Calculated properties

Task: estimate the r²SCAN+rVV10 result for K2CdSiTe4 (I-42m).
Answer: magnetic moment 0.0 μB/atom

Task: estimate the PBE result for lead molybdenum sulfide (R-3).
Answer: magnetic moment 0.0 μB/atom

Task: estimate the r²SCAN result for Co2IrH5 (P1).
Answer: magnetic moment 0.0 μB/atom

Q: What does r²SCAN give for Sc2FeH2 (I4/mmm)?
A: The magnetic moment is 0.0 μB/atom.

Task: estimate the PBE result for Ba2LaSc3O8 (P4mm).
Answer: magnetic moment 0.0 μB/atom

Q: What does r²SCAN give for Ba3Al4 (I4/mmm)?
A: The magnetic moment is 0.0 μB/atom.

Task: estimate the r²SCAN result for RbCrI3 (Pnma).
Answer: magnetic moment 0.8 μB/atom

Task: estimate the LDA result for NiNbSe3 (C2/m).
Answer: magnetic moment 0.0 μB/atom